DFT results

tetragonal Hf₂Mg₂Sc (I4/mmm), at the lattice parameters of Mg₂Hf₂Ti; PBEsol; D(E) averaged from about 0.2 eV below to about 0.2 eV above E_F 0.957 states/eV per atom
tetragonal CoFe₄Pd (P4/mmm); SevenNet-l3i5 (machine-learned potential) (remark: doubtful: it relaxed to a cell whose proportions differ from the given one's by over 8%); wavenumber of the lowest-lying optical phonon at the Brillouin zone centre (negative if imaginary) 106.7 cm-1
monoclinic CaFeP₂Rh (C2); PBEsol (remark: doubtful: it relaxed to a cell whose proportions differ from the given one's by over 8%); formation energy from the elements -1.00 eV/atom
urea (CH4N2O) (P-421m), at 2 GPa; r2SCAN+D3(BJ); wavenumber of the lowest-lying optical phonon at the Brillouin zone centre (negative if imaginary) 29.05 cm-1
cubic calcium metasilicate perovskite, uniaxially strained by -4.5% along [001]; WC; direction-averaged hole mass m_h (harmonic mean) 0.871 m0; strain-induced change in total energy 18.98 meV atom⁻¹; σ_uniaxial (tensile > 0) -15.60 GPa
trigonal HfO₆SrTe (P312); HSE06; V/N 14.7 Å³ per atom
tetragonal BeMnSe₂ (I4̄2d); PET-OMat-S (machine-learned potential) (remark: not the ground state); wavenumber of the lowest-lying optical phonon at the Brillouin zone centre (negative if imaginary) 73.87 cm-1
trigonal NiO₄Pt (P3̄m1); HSE06; computed smallest valence-to-conduction band gap at the same k-point 1.585 eV; direction-averaged hole mass m_h (harmonic mean) 2.167 m0
tetragonal NiTa₄ (I4/m), at the lattice parameters of Ta₄Rh; PBEsol; D(E) averaged from about 0.2 eV below to about 0.2 eV above E_F 1.080 states/eV per atom
BaSr2CaSn2Ti2O12 (R3m); r2SCAN+rVV10; CBM effective mass 1.38 m0
orthorhombic MgPt₂Si₂ (Cmcm); PBEsol; formation energy from the elements -0.72 eV/atom
rhombohedral Hg₂Mg₂Te₅Zn (R3m); PET-MAD-S 1.6 (machine-learned potential); V/N 26.9 Å³ per atom